Task: estimate the rev-vdW-DF2 result for MoTeSe (space group P31c, No. 159).
Answer: energy barrier for interlayer sliding 0.37 meV Å⁻² and sliding energy barrier (higher value if there are two interlayer gaps) 0.37 meV Å⁻²

Q: What does the study of a defect (r2SCAN+rVV10, against HSE06's band edges) give for hydrogen at an interstitial site (Hᵢ) in PbThI₆ (space group P3̄1c, No. 163)?
A: The defect formation energy at mid-gap under the most favorable growth conditions is 1.70 eV.

Task: estimate the B3LYP result for Bi5AlTiSi5O21 (space group P1).
Answer: calculated band gap 4.50 eV

Task: estimate the DFT-HSE06 result for TlNbF₈ (space group P1̄, No. 2).
Answer: calculated band gap 4.56 eV